DFT results

Within GLLB-SC, Al2S3 (aluminium sulphide) [C2/m, no. 12] (-3% biaxial strain in the (001) plane) is found to have a computed minimum direct energy gap of 4.310 eV. Measurements on unstrained Al2S3 (α, P61) find a band gap of 4.1 eV (300 K).